SiO<sub>2</sub>(101) surface (α-cristobalite) bearing 4.9 OH/nm² as single silanols, reaction O-Mo(NtBu)2(NMe2)* + NH3 → O-Mo(NtBu)2(NH2)* + HNMe2 (co-reactant's ligand exchange; following O-H* + Mo(NtBu)2(NMe2)2 → O-Mo(NtBu)2(NMe2)* + HNMe2; the grafted Mo is bonded to one O of the surface), 1.63 nm² cell / transition-state theory on r2SCAN+rVV10 (remark: this method missed its lab check on barriers; a higher saddle may lie on the way; a lower path may exist) / log10 of the rate coefficient in s⁻¹ for crossing the barrier out of the adsorbed state at 300 °C: 3.4 / log10 of the rate coefficient in s⁻¹ for crossing the barrier out of the adsorbed state at 400 °C: 4.6
transition state of the gas-phase ligand exchange Ir(EtCp)(chd) + AlCl3 → Ir(chd)Cl + Al(EtCp)Cl2, singlet path, step 1 of 2; chd: 1,3-cyclohexadiene / ωB97X-D3(BJ) / r(Ir–C) of the scissile bond: 2.16 Å / bond order (Mayer) of the Ir–C bond broken on going from reactants to products: 1.43 / r(Al–Cl) of the scissile bond: 2.16 Å / bond order (Mayer) of the Al–Cl bond broken on going from reactants to products: 0.95 / r(Ir–Cl) for the bond made in the reaction: 2.87 Å / Mayer bond order of the Ir–Cl bond formed in the reaction: 0.19
Ag_6 on bare Ge(100)-p(2×2) with tilted (buckled) dimers, lowest form found, unreacted with the surface / rev-vdW-DF2 (remark: the same calculation in r2SCAN+rVV10 missed its lab check; may include a change of the surface itself) / energy gain per atom on clustering of isolated adatoms (positive if clustering is favourable): 0.45 eV
gaseous CH2⁺, doublet, cation of: methylene / ωB97X-D3(BJ) / r(C-H) (center to ligand): 1.099 Å / H–C–H angle: 141 deg
amorphous InGaZnO4, Ga atom (with a share of the trapped electrons; neighbours O at 1.86, 1.95 and 1.96 Å; nearest metal Zn at 2.80 Å; 3.11 Å from the defect) at an O vacancy holding one H (charge -1; as H on metal; the missing O was bonded to 2 Ga and 1 Zn; nearest metals Ga at 1.9 Å, Zn at 2.5 Å, Ga at 2.9 Å, Ga at 3.1 Å and In at 3.6 Å) / LAK ΔSCF on r2SCAN geometries (remark: not checked against measurements; a learned potential made the glass; metals trap two of the electrons, and in HSE06 such forms are almost never as stable as charge +1; includes a lasting rearrangement of the glass; without the cell's charged background, about 0.2 eV higher per unit of positive charge) / gallium 2p core-level binding energy minus its mean value in the film without defects: -0.48 eV
HfCl<sub>4</sub>/H-diamond(111) adsorption system (one H per top C atom), coverage 1.14 per nm², intact / RPA@PBEsol//r2SCAN+rVV10 (remark: not checked against measurements) / adsorption energy E<sub>ads</sub> (negative = exothermic): -0.30 eV
interstitial H in amorphous In-Ga-Zn-O with an In:Ga:Zn atomic ratio of 4:1:1, 174-atom sample no. 3, Fermi level at the conduction band minimum, against ½H2 / hybrid DFT (HSE06) (remark: a learned potential made the glass; the activation energy is too high, to judge by measurements) / E<sub>f</sub> + E<sub>m</sub> (lowest formation energy, long-range migration barrier), q = +1: 0.04 eV
reaction Ta((CH3)3CNH)N* → TaN* + (CH3)3CNH* on N-terminated ε-TaN(10-11) / rev-vdW-DF2 (remark: an earlier saddle may be higher) / Ta-C bond length in the transition state (breaking bond): 5.16 Å / magnitude of the imaginary frequency at the transition state in the rigid-slab approximation: 105 1/cm / net Bader charge of the adsorbate at the transition state: -0.35 e / ΔZPE‡ (forward): -0.01 eV
reaction MoO2Cl2* + SiCl3* → MoO2Cl* + SiCl4* on Mo/Si-terminated tetragonal MoSi2(110) / r2SCAN+rVV10//rev-vdW-DF2 (remark: this method puts whole depositions too far uphill) / reaction energy for separately adsorbed reactants and products: 0.62 eV
gas-phase dissociative ionization e⁻ + V(NMe2)4 → V(NMe2)3 + NMe2⁺ + 2 e⁻ / B2GP-PLYP-D3(BJ)//ωB97X-D3(BJ) (remark: not checked against measurements; a ground state's spin is unsure; the ion is taken intact, though it has a lower isomer) / thermochemical reaction threshold ΔE(0 K): 12.15 eV
gaseous LuMe2, name: dimethyllutetium / ωB97M-V//ωB97X-D3(BJ) (remark: not checked against measurements) / IP_vert: 5.99 eV / ionization energy (adiabatic): 5.92 eV / EA_vert: 0.90 eV / EA_adiab: 0.97 eV / VDE of the anion: 0.97 eV
2H-WS<sub>2</sub> (P6<sub>3</sub>/mmc), substitutional Gd impurity at the W site (Gd<sub>W</sub>) / DD-RSH-CAM / minimum Gd–S interatomic distance in charge state -1: 2.59 Å / distance of the Gd atom from the lattice site, charge -1: 0.02 Å / minimum Gd–S interatomic distance in charge state -2: 2.59 Å / distance of the Gd atom from the lattice site, charge -2: 0.01 Å / minimum Gd–S interatomic distance in charge state -3: 2.59 Å / distance of the Gd atom from the lattice site, charge -3: 0.01 Å
polar orthorhombic (Pca21) Hf0.5Zr0.5O2 with Si on 6.25% of the cation sites, clamped to the polar phase's (001) plane at +1% biaxial strain, in its own lowest orientation, one quasi-random Hf15Zr15Si2O64 cell / DFT (r2SCAN) (remark: not checked against measurements) / shortest cell edge in the pseudocubic setting: 5.015 Å / b<sub>pc</sub> (a<sub>pc</sub> ≤ b<sub>pc</sub> ≤ c<sub>pc</sub>): 5.085 Å / long-axis lattice parameter of the pseudocubic cell: 5.373 Å
B replacing Al at the 180° (10-10) DW in wurtzite-phase AlN, the zigzag inversion boundary IDB*, charge 0, one defect per 185 Å² of wall / r2SCAN+rVV10 (remark: not checked against measurements) / defect–domain-wall binding energy (positive = attractive): 0.166 eV / abs(E<sub>domain</sub> 1 − E<sub>domain</sub> 2) of the defect: 0.000 eV
hydroxylated α-Al2O3(0001), with 15.3 bridging OH per nm², band of the Al-O stretch of OH bonded to two Al (mixed with the motion of the slab's own bonds; 3 modes per cell) at the reacting site after the step O-H* + HfCl4 → O-HfCl3* + HCl, 1.4 nm² cell / r2SCAN+rVV10 (remark: the product may have lower forms; less sure, as it couples to atoms that were held) / proportion of the band due to the named motion: 52 %
Si, Mn interstitial defect (Mn<sub>i</sub>), charge +1, spin 2, about C3v symmetry, nucleus: Si with 4 Si at 2.34 to 2.35 Å, 4.81 Å from the atom with the most spin, mean of 3 alike / hybrid DFT (HSE06) (remark: the isotropic part lacks core polarization) / eigenvalue of A(²⁹Si) closest to zero: -2.83 MHz / intermediate-magnitude principal value of the ²⁹Si hyperfine tensor: -2.91 MHz / silicon-29 hyperfine interaction along the principal axis of strongest coupling: -4.81 MHz